Calculated properties

We ran r²SCAN ΔSCF on r²SCAN+rVV10 geometries on a Ru atom (in C10H9Ru; bonded to 10 C, and to Pt of the surface) of the adsorbed product of the step RuCp2 → C10H9Ru* + H* (RuCp2 dissociates at a C-H bond of a ring) on Pt(111), with a quarter layer of O in fcc hollows (2×2) (coverage 0.94 per nm²) (remark: not checked against measurements; the program warned about the relaxation's electronic state; the product may have lower forms; less sure for a transition metal in a compound) and found that its core-level Ru 3d5/2 binding-energy shift (relative to Ru bonded to 10 C in gaseous RuCp2, after adding the adsorbate-free surface's work function) is 0.62 eV, its initial-state part of the Ru 3d5/2 shift (relative to Ru bonded to 10 C in gaseous RuCp2, after adding the adsorbate-free surface's work function) is 3.32 eV and its final-state (screening) part of the Ru 3d5/2 shift (relative to Ru bonded to 10 C in gaseous RuCp2, after adding the adsorbate-free surface's work function) is -2.70 eV.
We ran r²SCAN ΔSCF on r²SCAN+rVV10 geometries on a surface Ru atom (bonded to 9 Ru, and to 2 C and Ru of the adsorbate; 0.1 Å above the adsorbate-free surface's top heavy atom) beside intact adsorbed (benzene)(1,3-cyclohexadiene)ruthenium on adsorbate-free Ru (0001) facet (adsorbate coverage of 0.99 per nm²) (remark: its lab check passed, but had no case like this; partly dissociated, with a bond stretched by over 18%) and found that its Ru 3d5/2 core-level shift with respect to the substrate line is -0.34 eV, its Ru 3d5/2 core-level shift excluding final-state screening, relative to the same line of the substrate is -0.31 eV and its screening component of the substrate-referenced ruthenium 3d5/2 binding-energy shift is -0.03 eV.
When a Ru atom (bonded to 4 O, and to 2 O of the surface) of intact adsorbed RuO4 on hydroxyl-covered m-HfO2(-111) with terminal OH at 2.3/nm², bridging OH at 2.3/nm² and H2O at 2.3/nm² (adsorbate coverage of 0.76 per nm²) is calculated with r²SCAN ΔSCF on r²SCAN+rVV10 geometries (remark: not checked against measurements; a bond of the surface opens; less sure, as electrons probably drifted into a level that the hole pulls down; less sure for a transition metal in a compound), the shift in Ru 3d5/2 core ionisation energy relative to ruthenium attached to 4 O in RuO4 gas is -3.48 eV and the screening term in ΔEB(Ru 3d5/2) relative to Ru bound to 4 O in RuO4(g) is -2.92 eV.
We ran HSE06 ΔSCF on r²SCAN+rVV10 geometries on a Ru atom (in CHO2Ru; bonded to 2 O, and to 2 O of the surface) of the adsorbed product of the step O-Ru(C5H5)* + HCOOH → O-Ru(O2CH)* + CpH (earlier: RuCp2 binds at O-H and loses Cp as CpH) on α-cristobalite SiO2(101) surface with 4.9 single silanol groups per nm² (adsorbate coverage of 0.61 per nm²) (remark: not checked against measurements; the product may have lower forms; about the mean of a spin-split line; less sure for a transition metal in a compound) and found that its core-level Ru 3d5/2 binding-energy shift (relative to Ru bonded to 10 C in gaseous RuCp2) is 2.34 eV.
When a Ru atom (bonded to 4 C, and to 2 Ru and 2 Al of the surface) of intact adsorbed (benzene)(1,3-cyclohexadiene)ruthenium on bare RuAl(110) surface (adsorbate coverage of 1.00 per nm²) is calculated with r²SCAN ΔSCF on r²SCAN+rVV10 geometries (remark: not checked against measurements; partly dissociated, with a bond stretched by over 18%; at best metastable, as a reacted form is lower; less sure for a transition metal in a compound), the core-level Ru 3d5/2 binding-energy shift (relative to Ru bonded to 10 C in gaseous Ru(C6H6)(chd), after adding the adsorbate-free surface's work function) is -1.15 eV, the initial-state part of the Ru 3d5/2 shift (relative to Ru bonded to 10 C in gaseous Ru(C6H6)(chd), after adding the adsorbate-free surface's work function) is 1.50 eV and the final-state (screening) part of the Ru 3d5/2 shift (relative to Ru bonded to 10 C in gaseous Ru(C6H6)(chd), after adding the adsorbate-free surface's work function) is -2.65 eV.
We ran PBEsol ΔSCF on r²SCAN+rVV10 geometries on a Ru atom (bonded to 5 C, and to 2 Cu of the surface) of intact adsorbed tricarbonyl(1,3-cyclohexadiene)ruthenium on adsorbate-free Cu (111) facet (adsorbate coverage of 1.14 per nm²) (remark: not checked against measurements; partly dissociated, with a bond stretched by over 18%; at best metastable, as a reacted form is lower; less sure for a transition metal in a compound) and found that its core-level Ru 3d5/2 binding-energy shift (relative to Ru bonded to 7 C in gaseous Ru(chd)(CO)3, after adding the adsorbate-free surface's work function) is -2.06 eV.